AlH(CH3)2 on the mixed aluminum/cobalt-terminated CoAl (110) surface
functional: rev-vdW-DF2
remark: some starts fell apart, so it may be short-lived
shortest Al–Co bond length between adsorbate and surface: 2.54 Å
shortest aluminum-aluminum bond from adsorbate to surface: 2.88 Å
shortest H–Co bond length between adsorbate and surface: 1.53 Å
d(Al–C) in the adsorbate: 1.99 Å
d(Al–H) in the adsorbate: 1.98 Å